Simulation summary

CuAg₆Sb₂ (space group P6̄2m, hexagonal)
functional: SG4
remark: doubtful: the k-mesh, or the interpolation on it, may be too coarse
N(E) within ~0.2 eV of E_F: 0.290 states/eV per atom

TiIr (space group P4/mmm), +0.8% uniaxial strain along [110]
functional: HSEsol
N(E) within ~0.2 eV of E_F: 0.594 states/eV per atom
average Fermi velocity: 5.764 10⁵ m/s
energy difference ΔE with respect to the unstrained lattice: 0.632 meV atom⁻¹
σ (uniaxial, tension positive): 1.624 GPa

Au₂SnSb (space group P4/mmm, tetragonal)
functional: LDA
N(E) within ~0.2 eV of E_F: 0.443 states/eV per atom
average Fermi velocity: 11.39 10⁵ m/s

Ta₈Mg (space group I4/mmm, tetragonal)
functional: PBEsol
N(E) within ~0.2 eV of E_F: 1.054 states/eV per atom